Calculated properties

An H atom (neighbours Zn at 1.63 Å (which has 3 O), Zn at 1.68 Å (4 O); nearest O at 2.56 and 2.79 Å) at an O vacancy holding one H (charge 0; as H on metal; the missing O was bonded to 2 In and 2 Zn; nearest metals Zn at 1.7 Å, Zn at 1.8 Å, Ga at 2.7 Å, In at 2.7 Å and Ga at 3.3 Å) in InGaZnO₄ (amorphous, quench rate = 270 K/ps) was studied in r2SCAN (remark: not checked against measurements; a learned potential made the glass; it may ionize in a larger cell; this form is never the stable one in HSE06), where its ¹H isotropic hyperfine parameter a equals 9.9 MHz, its smallest-magnitude eigenvalue of the ¹H hyperfine matrix equals 9.1 MHz, its principal value of A(¹H) with the second-largest magnitude equals 9.3 MHz and its A_max(¹H) (hyperfine principal value of largest magnitude) equals 11.3 MHz. An H atom (neighbours Ga at 1.59 Å (which has 3 O), Zn at 1.78 Å (3 O); nearest O at 2.15 and 2.53 Å) at an O vacancy with one H 3.4 Å away (charge 0; as H on metal; the missing O was bonded to 1 In, 2 Ga and 1 Zn; the metals nearest to the vacant site are In at 1.8 Å, Zn at 2.0 Å, Ga at 2.5 Å, Ga at 3.2 Å and Ga at 3.3 Å) in amorphous In-Ga-Zn oxide (In:Ga:Zn = 1:2:1) was studied in HSE06 on r2SCAN geometries (remark: not checked against measurements; a learned potential made the glass; this form is never the stable one in HSE06), where its ¹H isotropic hyperfine parameter a equals -3.3 MHz, its smallest-magnitude eigenvalue of the ¹H hyperfine matrix equals -0.7 MHz, its principal value of A(¹H) with the second-largest magnitude equals -4.4 MHz and its A_max(¹H) (hyperfine principal value of largest magnitude) equals -4.9 MHz. Within r2SCAN, an H atom (neighbours In at 1.83 Å (which has 5 O); nearest O at 2.69 and 2.75 Å) at an O vacancy holding one H (charge 0; as H on metal; the missing O was bonded to 1 In, 1 Ga and 1 Zn; nearest metals Zn at 2.3 Å, Ga at 2.4 Å, In at 2.6 Å, Ga at 2.9 Å and Zn at 3.1 Å) in amorphous In-Ga-Zn oxide (In:Ga:Zn = 1:4:1) (remark: not checked against measurements; a learned potential made the glass; this form is never the stable one in HSE06) is found to have a ¹H isotropic hyperfine parameter a of 14.3 MHz, a smallest-magnitude eigenvalue of the ¹H hyperfine matrix of 12.8 MHz, a principal value of A(¹H) with the second-largest magnitude of 13.0 MHz and an A_max(¹H) (hyperfine principal value of largest magnitude) of 17.1 MHz.